Calculations on AlAgPtRu (space group F-43m, no. 216) with AM05 yield an average Fermi velocity of 2.377 10⁵ m/s, a spin polarization around the Fermi energy of -16.74 % and a max. atomic spin moment m_s of 0.450 μB.
Calculations on RuW2Ta (space group Fm-3m, no. 225) (using the TaW2Ag cell parameters) with OFR2 (remark: doubtful) yield an average Fermi velocity of 3.480 10⁵ m/s.
With r2SCAN meta-GGA, we obtain for MgCu3 (space group Pm-3m, no. 221) (remark: doubtful) an average Fermi velocity of 10.86 10⁵ m/s.
Calculations on L12 Co3Ti (+2.4% [111] uniaxial strain, lateral dimensions fixed) with DFT (PBEsol) yield an average Fermi velocity of 2.389 10⁵ m/s, a max. atomic spin moment m_s of 1.135 μB and an E_strain of 7.456 meV/atom.
With rSCAN, we obtain for SnNiAuAg (space group P3m1, no. 156) (at a pressure of 10 GPa) (remark: doubtful) an average Fermi velocity of 6.434 10⁵ m/s.
Calculations on MoTiN2 (space group P-3m1, no. 164) with optB86b-vdW (remark: doubtful) yield an average Fermi velocity of 3.315 10⁵ m/s.
Calculations on SnAuCu2 (space group Cmmm, no. 65) (using the Cu2InSn cell parameters) with DFT (PBEsol) (remark: doubtful) yield an average Fermi velocity of 8.855 10⁵ m/s.
With PBEsol+D3(BJ), we obtain for HgSbAs (space group P3m1, no. 156) (remark: doubtful) an average Fermi velocity of 8.450 10⁵ m/s.